{"compound": "vitreous WO3", "system": "reaction W-O + HCl → W-Cl + H-O of one molecule with one W-O bond, typical site: r(W–O) = 1.69 Å, attacked W bonded to 5 O, leaving O bonded to 1 W", "method": "r2SCAN on r2SCAN+rVV10 geometries", "remark": "barely checked against measurements; a learned potential made the glass; its cells are open ones, with large voids; probably about 0.2 eV too low, to judge by coupled cluster on molecules; the search is unsure in glasses with a metal; the attacked bond doesn't fully break", "barrier height ΔE‡ relative to the infinitely separated molecule and glass [eV]": 0.84, "activation barrier ΔE‡ referenced to the molecule's most stable precursor state at the bond [eV]": 0.50}
{"compound": "hydroxylated α-Al2O3(0001), with 15.3 bridging OH per nm²", "system": "band of the antisymmetric C-H stretch of CH3 bonded to Si (6 modes per cell) at the reacting site before the step O-SiMe3* + ZnEt2 → O-ZnEt* + SiMe3Et (earlier: SiMe3(NMe2) binds at O-H and loses NMe2 as HNMe2), 1.4 nm² cell", "method": "r2SCAN+rVV10", "average bond length for the stretching mode [Å]": 1.095, "Cartesian interatomic force constant along the bond [eV/Å²]": 29.8}
{"compound": "HOAc on an otherwise adsorbate-free Re(0001) facet", "system": "adsorbed without dissociation, 0.95/nm²", "method": "rev-vdW-DF2", "remark": "the same calculation in r2SCAN+rVV10 missed its lab check; at best metastable, as a reacted form is lower in r2SCAN+rVV10", "binding energy to the surface (negative if bound) [eV]": -0.94}
{"compound": "amorphous Ga-Zn oxide (Ga:Zn = 1:1)", "system": "O atom (bonded to 1 Ga and 3 Zn at 1.86 to 2.09 Å), defect-free, quenched sample 5", "method": "DFT (r2SCAN)", "remark": "such values missed their lab check; a learned potential made the glass", "electric quadrupole coupling constant C_Q of the O-17 nucleus [MHz]": 3.78, "EFG tensor asymmetry": 0.32}
{"compound": "alpha-molybdenum trioxide", "system": "point defect Al_i", "method": "r2SCAN+rVV10", "remark": "a lower state may be missing", "number of unpaired spins in charge state +3": 0.0, "number of unpaired spins in charge state +2": 1, "number of unpaired spins in charge state +1": 0.0}
{"compound": "hydroxylated h-La2O3(0001) with 10.0 OH nm⁻²", "system": "S atom (in SH; bonded to H, and to 2 La of the surface; accepting an H bond from O) of the adsorbed product of the step OH* + H2S → SH* + H2O, coverage 0.83 × 10¹⁴ cm⁻²", "method": "PBEsol ΔSCF on r2SCAN+rVV10 geometries", "remark": "not checked against measurements; one of several forms of this termination; the surface is metastable, as it has a lower form; the product may have lower forms; a little less sure, as it converged slowly", "S 2p3/2 CLS relative to S coordinated to 2 H in an isolated H2S molecule [eV]": -4.80}
{"compound": "vacuum-separated HfO2 (010) slab containing 2 cation planes and constructed from the non-centrosymmetric orthorhombic structure (space group Pca2_1)", "system": "top and bottom surfaces each with 2 adsorbed H2O per 26 Å² cell, polar direction c", "method": "LDA on r2SCAN+rVV10 geometries", "remark": "the same calculation in r2SCAN+rVV10 missed its lab check; the bare film is only metastable", "integral adsorption energy per H2O, starting from the uncovered film (negative for exothermic uptake) [eV]": -2.041}
{"compound": "the reaction Co(CO)* → Co* + CO* on Si-terminated CoSi2(111) precovered with 2.7 Co per nm²", "system": "1.12 nm² cell", "method": "rev-vdW-DF2", "remark": "this method missed its lab check on clean surfaces' barriers; only an estimate, as no saddle converged", "coverage-induced shift of the transition-state energy from its clean-surface value, both relative to the gas phase [eV]": -0.29}
{"compound": "Al(CH3)2Cl on Al/Ru-terminated RuAl(110)", "method": "optB88-vdW//rev-vdW-DF2", "remark": "the same calculation in rev-vdW-DF2 missed its lab check on binding energies; some starts fell apart, so it may be short-lived", "adsorption Gibbs free energy ΔG_ads(T, p) at T = 200 °C and p = 10 Pa, harmonic approximation [eV]": -0.52, "adsorption Gibbs free energy ΔG_ads(T, p) at T = 300 °C and p = 10 Pa, harmonic approximation [eV]": -0.24, "adsorption Gibbs free energy ΔG_ads(T, p) at T = 400 °C and p = 10 Pa, harmonic approximation [eV]": 0.03}
{"compound": "the reaction CCHCHCHC* → CHCHCHC* + C* on Ru/Si-terminated CsCl-type RuSi(110) precovered with 14.4 Si per nm²", "system": "0.97 nm² cell", "method": "harmonic transition-state theory on rev-vdW-DF2", "remark": "this method missed its lab check on clean surfaces' barriers; the surface itself rearranges; the barrier may be too high, as the path starts above the reactants' lowest state; the layer rearranges into a higher form than its reference, and a lower one may exist", "decadic logarithm of the forward rate coefficient in s⁻¹ at 200 °C": -4.7, "decadic logarithm of the forward rate coefficient in s⁻¹ at 300 °C": -1.6, "decadic logarithm of the forward rate coefficient in s⁻¹ at 400 °C": 0.6, "log10(k_rev/s⁻¹) at 300 °C, per site at unit coverages": 4.3}
{"compound": "HBr/GaAs(110) (6.7 molecules nm⁻² adsorbed on the clean surface)", "system": "lateral cell area of 1.35 nm²", "method": "r2SCAN+rVV10", "remark": "a rebuilt layer, which a real surface needn't reach", "mean Bader charge before modification of surface As bonded to 1 H of the added atoms [e]": -0.76, "mean net atomic charge (Bader) after modification, surface As with 1 added H neighbors [e]": -0.29, "mean As–Ga back-bond length before modification, for back bonds that stay intact, surface As bonded to 1 of the added H [Å]": 2.454, "post-modification average As–Ga back-bond distance (unbroken bonds) at surface As sites with 1 added H [Å]": 2.441}
{"compound": "interstitial H at the Σ5 (310)[001] symmetric tilt grain boundary in fcc Cu", "system": "0 K tensile test normal to the grain boundary with no lateral cell relaxation, one H atom for every 0.20 nm² of boundary, 40-site bicrystal model measuring 3.6 Å in its narrowest direction with a boundary every 12 Å, original gauge length for strain taken as the clean bicrystal's length", "method": "DFT (r2SCAN)", "d_Cu–Cu, most-stretched bond, at 0% strain [Å]": 2.88, "largest interstitial hole radius at 0% strain, measured to the nearest atom centre [Å]": 1.9}
{"compound": "interstitial O near the interface of amorphous HfO2 on amorphous In3GaZn2O8", "system": "0.8 Å into the amorphous HfO2 from interface 2, bonded to 3 Hf + 1 Zn at charge 0, bonded to 3 Hf + 1 Zn at charge -2", "method": "hybrid DFT (HSE06)", "remark": "one site in one model", "net spin magnetic moment in charge state 0 [μB]": 0.00, "shortest bond distance from the O atom, to a neighbouring Zn, charge state 0 [Å]": 1.975, "IAO charge of the O atom, charge state 0 [e]": -0.93}
{"compound": "ordered Hf0.5Zr0.5O2", "space_group": "No. 7", "system": "Y_Hf-Ga_Hf pair, polar orthorhombic phase, Hf and Zr in alternate (001) planes, charge -1, spin 1/2, about C1 symmetry, nucleus: O with 1 Hf at 2.05 Å, 1 Ga at 2.10 Å, 1 Zr at 2.19 Å and 1 O at 2.33 Å, 2.33 Å from the atom with the most spin", "method": "PBEsol on HSE06 geometries", "remark": "a lower, rearranged state exists", "a_iso(¹⁷O) [MHz]": -35.1, "electron–nuclear dipolar coupling constant T for ¹⁷O (A∥ = A_iso + 2T) [MHz]": -48.4, "nuclear quadrupole coupling constant of ¹⁷O [MHz]": -4.20, "integrated spin magnetization in the atom's Voronoi volume [electrons]": 0.311}
{"compound": "CHCHCH* → C2H2* + CH* on Al-terminated Ni2Al3(10-11)", "method": "harmonic transition-state theory on r2SCAN+rVV10//rev-vdW-DF2", "remark": "the same calculation in rev-vdW-DF2 missed its lab check on barriers; a much lower path may exist", "decadic logarithm of the forward rate coefficient in s⁻¹ at 200 °C": -2.5, "decadic logarithm of the forward rate coefficient in s⁻¹ at 300 °C": 0.2, "decadic logarithm of the forward rate coefficient in s⁻¹ at 400 °C": 2.1, "log10(k_rev/s⁻¹) at 300 °C, per site at unit coverages": -7.8}
{"compound": "gaseous AlBr2I", "system": "name: dibromoiodoaluminium", "method": "binary-encounter-Bethe (BEB) theory on G0W0 levels//ωB97X-D3(BJ)", "remark": "not checked against measurements", "total electron impact ionisation cross-section at 12 eV [Å²]": 0.839, "total electron impact ionisation cross-section at 15 eV [Å²]": 3.89, "total electron impact ionisation cross-section at 20 eV [Å²]": 8.34, "total electron impact ionisation cross-section at 30 eV [Å²]": 13.4, "total electron impact ionisation cross-section at 50 eV [Å²]": 16.3, "total electron impact ionisation cross-section at 70 eV [Å²]": 16.2}